First-principles data

crystal, space group, case, functional, remark, result
tetragonal AlMg2NaTe4, I-42m, in the Mg2AgAlTe4 lattice, r²SCAN, -, frequency of the lowest Γ-point optical mode (negative values denote imaginary frequencies) 35.83 cm^-1; average electronic part of the relative permittivity 5.051; long-wavelength index of refraction (isotropic average) 2.248; extraordinary minus ordinary refractive index 0.057
orthorhombic Ni4PbSc, Cmmm, -, LDA, without LO-TO splitting, highest optical phonon frequency at Γ 346 cm^-1
Pt2Mo-type Ni2V, Immm, "biaxial ε∥ = +0.8%, (010) plane", r²SCAN, -, distance from Ni to its farthest first-shell neighbor 2.547 Å; strain perpendicular to the (010) plane -1.093 %
In5As3SO2, Pmm2, -0.8% uniaxial strain along [100], r²SCAN, -, a 3.935 Å; lattice parameter b 12.54 Å; c 5.842 Å; mass per unit volume 4.973 g/cm3; average nearest-neighbor distance 2.319 Å; minimum first-shell distance around As 2.572 Å